First-principles data

Task: estimate the DFT (PBEsol) result for LaScPt2O8 (P-1).
Answer: N(E) within ~0.4 eV of EF 0.489 states/eV per atom

Task: estimate the r2SCAN+rVV10 result for a neutral Mn-on-Pd antisite defect (site 2 of 4) in Ga2Pd9Mn (No. 123) (calculated in a cell of 48 atoms) (remark: not the ground state).
Answer: N(E) within ~0.4 eV of EF 0.659 states/eV per atom, spin polarisation near the Fermi level 1.68 %, total spin magnetic moment of the cell 23.11 Bohr magnetons and largest local spin magnetic moment μ_spin 4.197 Bohr magnetons